When Be5CdO6 (space group Cm) (on the lattice of Be5ZnO6) is calculated with LDA, the mean distance to the nearest neighbour is 1.627 Å and the mean distance from the Cd site to its 4 nearest neighbours is 2.019 Å.

We ran PBE+D3(BJ) on CdB2I8 (space group P-3m1) (on the lattice of MgB2I8) and found that its mean distance to the nearest neighbour is 2.308 Å and its mean distance from the Cd site to its 6 nearest neighbours is 3.029 Å.